First-principles data

PdTcI6 (C2/m)
functional: r2SCAN+rVV10
magnetic moment: 0.0 μB per atom

HfMn₂Pt₅ (I4/mmm, tetragonal)
functional: r2SCAN meta-GGA
magnetic moment: 0.0 μB per atom

BaY₂CrN₄ (Cmcm, orthorhombic)
functional: r2SCAN meta-GGA
magnetic moment: 0.0 μB per atom

Sc4PtIn3 (P4/mmm)
functional: r2SCAN meta-GGA
magnetic moment: 0.0 μB per atom

Ce₂Pd₂Cd (P4/mbm, tetragonal)
functional: r2SCAN meta-GGA
magnetic moment: 0.0 μB per atom

FeTa₂Se₅ (Cmcm, orthorhombic)
functional: r2SCAN+rVV10
magnetic moment: 0.0 μB per atom

GdSc₃(BO₃)₄ (R32, rhombohedral)
functional: r2SCAN meta-GGA
magnetic moment: 0.3 μB per atom

Gd₃YC₂Te₂ (P3m1, trigonal)
functional: r2SCAN meta-GGA
magnetic moment: 0.9 μB per atom

Eu₂Pt₃Sn₅ (Cmc2₁, orthorhombic)
functional: r2SCAN meta-GGA
magnetic moment: 0.0 μB per atom

HfGeMoO₆ (P4₂nm, tetragonal)
functional: r2SCAN+U
magnetic moment: 0.0 μB per atom

Fe(H₂PO₄)₃ (R3̄c, rhombohedral)
functional: r2SCAN+U
magnetic moment: 0.0 μB per atom

K3AmO4 (P2/c)
functional: r2SCAN meta-GGA
magnetic moment: 0.5 μB per atom

CsCrTe₂ (R3m, rhombohedral)
functional: r2SCAN+rVV10
magnetic moment: 0.0 μB per atom

V2SiO4 (Fd-3m)
functional: r2SCAN+U
magnetic moment: 0.0 μB per atom

CsAgRhF₆ (P312, trigonal)
functional: r2SCAN meta-GGA
magnetic moment: 0.0 μB per atom

Ca₂BiNiO₆ (P2₁/m, monoclinic)
functional: r2SCAN+U
magnetic moment: 0.1 μB per atom